First-principles data

formula  system  functional  remark  vertical emission energy if radiative (hole capture at charge -2) [eV]  vertical photoionization energy (hole release from charge -1) [eV]
monoclinic hafnium(IV) oxide  ruthenium atom occupying a hafnium lattice site (RuHf), net magnetization 1 μB (q = -1), 0 μB (q = -2)  r2SCAN meta-GGA  the host also self-traps holes; such energies were too low in their lab check  2.51  4.26